compound & space group & theory & remark & net moment [μB per atom] \\
\hline
Sr$_{2}$PdH$_{4}$ & Pnma, No. 62 & r2SCAN & - & 0.0 \\
Sr$_{2}$Au$_{5}$Cd$_{6}$O$_{2}$ & I4/mmm, No. 139 & r2SCAN+rVV10 & - & 0.0 \\
ZrV$_{2}$H$_{3}$ & Cc, No. 9 & r2SCAN & - & 0.0 \\
Cs$_{4}$CdC$_{16}$ & P$\bar{3}$m1, No. 164 & r2SCAN & - & 0.0 \\
K2PbSnO3 & R3m & HSE06 & - & 0.0 \\
LuMgF$_{5}$ & Pmma, No. 51 & r2SCAN & - & 0.0 \\
Ba$_{3}$PI$_{3}$ & Pm$\bar{3}$m, No. 221 & r2SCAN+rVV10 & - & 0.0 \\
Zr$_{2}$Ni$_{3}$Pt$_{3}$ & P$\bar{6}$m2, No. 187 & r2SCAN & - & 0.0 \\
LiY$_{3}$Ir$_{2}$I$_{2}$ & R$\bar{3}$m, No. 166 & r2SCAN+rVV10 & - & 0.0 \\
SrSnN & P4/nmm, No. 129 & PBEsol & - & 0.0 \\
Ca$_{2}$Al$_{3}$Si & R$\bar{3}$m, No. 166 & PBEsol & - & 0.0 \\
Li$_{2}$LuON & P3m1, No. 156 & r2SCAN & - & 0.0 \\
Ti$_{2}$W$_{4}$Tc & R$\bar{3}$m, No. 166 & r2SCAN & - & 0.0 \\
HgPtS$_{2}$ & C2/m, No. 12 & HSE06 & - & 0.0 \\
Ta$_{2}$BS$_{2}$ & R$\bar{3}$m, No. 166 & r2SCAN+rVV10 & - & 0.0 \\
CaPb2GeS4 & R-3m & r2SCAN & - & 0.0 \\
Li$_{2}$RhN & P$\bar{3}$m1, No. 164 & r2SCAN & - & 0.0 \\
Sr$_{3}$B$_{2}$Se$_{6}$ & Pnnm, No. 58 & r2SCAN+rVV10 & - & 0.0 \\
Ba$_{3}$CTe & P4/mbm, No. 127 & r2SCAN+rVV10 & - & 0.0 \\
BaPo(BO3)2 & R-3 & r2SCAN & - & 0.0 \\
Zr$_{5}$Si$_{3}$S & P6$_{3}$/mcm, No. 193 & PBEsol & - & 0.0 \\
LiLa$_{2}$O$_{2}$(PO$_{4}$) & P2/c, No. 13 & r2SCAN+rVV10 & - & 0.0 \\
HgIF & P$\bar{6}$m2, No. 187 & r2SCAN+rVV10 & - & 0.0 \\
SrZnH$_{4}$ & Cmc2$_{1}$, No. 36 & r2SCAN & - & 0.0 \\
ZrTiN2I2 & Pmm2 & r2SCAN+D4 & - & 0.0 \\
Ba2ZrNb4O9 & P4/mmm & r2SCAN & - & 0.0 \\
MoAl$_{3}$B$_{8}$ & R$\bar{3}$m, No. 166 & r2SCAN & - & 0.0 \\
ZrTiSb & I4/mmm, No. 139 & r2SCAN+rVV10 & the magnetic order is undecided & 0.0 \\
Ca$_{3}$H$_{4}$(CN$_{2}$) & R$\bar{3}$m, No. 166 & r2SCAN+rVV10 & - & 0.0 \\
Cs3K4I & R-3m & r2SCAN & - & 0.0 \\
Li$_{2}$GeSeS$_{2}$ & Cmc2$_{1}$, No. 36 & r2SCAN+rVV10 & - & 0.0 \\
CsMnCrBr$_{6}$ & R3, No. 146 & r2SCAN+U+rVV10 & - & 0.9 \\